the reaction AlH(CH3)F* → AlH(CH3)* + F* on Al-terminated Al3Ta(110) by rev-vdW-DF2 (remark: this method puts whole depositions too far uphill) → reaction energy (each species adsorbed separately) 0.65 eV